{"formula": "Li2HfO3", "sg": "C2/m", "case": "Nb substituting for Hf, 25% Nb", "xc": "DFT (PBE)", "remark": "doubtful", "total magnetization of the cell [Bohr magnetons]": 0.965, "maximum atom-resolved spin moment [Bohr magnetons]": 0.518}
{"formula": "AlBN2", "sg": "Cm", "case": "Zn substituting for B (site 3 of 3), 11.1% Zn", "xc": "PBE+D3(BJ)", "remark": "doubtful", "total magnetization of the cell [Bohr magnetons]": 0.999}
{"formula": "InGaSe₂", "sg": "P3m1, no. 156", "case": "Fe_{Ga} (site 1 of 2), 1 of 8 replaced", "xc": "r2SCAN+D3(BJ)", "remark": "doubtful: the moment doesn't fit the electron count, so bands are partly filled on this k-mesh", "total magnetization of the cell [Bohr magnetons]": 4.798, "maximum atom-resolved spin moment [Bohr magnetons]": 3.603}
{"formula": "BaSe", "sg": "I4/mmm, no. 139", "case": "neutral Vac_{Se}, biaxially strained by -0.75% in the (001) plane, cell of 32 atoms", "xc": "DFT (PBEsol)", "remark": "doubtful: the moment doesn't fit the electron count, so bands are partly filled on this k-mesh", "total magnetization of the cell [Bohr magnetons]": 0.750, "maximum atom-resolved spin moment [Bohr magnetons]": 0.010}
{"formula": "Ge₃Si₃N₈", "sg": "Pm, no. 6", "case": "C_{N} (site 1 of 8), 6.25% C substitution", "xc": "DFT (PBEsol)", "total magnetization of the cell [Bohr magnetons]": 1, "maximum atom-resolved spin moment [Bohr magnetons]": 0.230}
{"formula": "Sc₂AlN₃", "sg": "P2₁/m, no. 11", "case": "Zn_{Al}, 1 of 4 replaced", "xc": "DFT (PBEsol)", "remark": "doubtful", "total magnetization of the cell [Bohr magnetons]": 0.140, "maximum atom-resolved spin moment [Bohr magnetons]": 0.012}
{"formula": "GeSi₂O₆", "sg": "C2, no. 5", "case": "neutral Vac_{Ge}, 36 atoms per supercell", "xc": "DFT (PBE)", "total magnetization of the cell [Bohr magnetons]": 3.999, "maximum atom-resolved spin moment [Bohr magnetons]": 0.721}
{"formula": "triclinic Mg₂B₂O₅", "case": "N_{O} (site 1 of 5), 10% N substitution", "xc": "DFT-LDA", "total magnetization of the cell [Bohr magnetons]": 1, "maximum atom-resolved spin moment [Bohr magnetons]": 0.304}